Computed values

r2SCAN+rVV10 gives SF6 adsorbed on Mo(110), with half a layer of O in threefold hollows (2×1) (coverage 0.89 per nm², intact) (remark: at best metastable, as a reacted form is lower in r2SCAN+rVV10) a q_ads (Bader, net) of -0.04 e and a change in work function on adsorption (ΔΦ) of -0.21 eV.
rev-vdW-DF2 gives CH3C(C)CH adsorbed on the Ru(10-15) surface a total net Bader charge summed over the adsorbate atoms of -0.76 e, a Δφ on adsorption at 1.35 nm² per adsorbate of -0.25 eV and a harmonic ν_max of the adsorbate of 3017 cm⁻¹.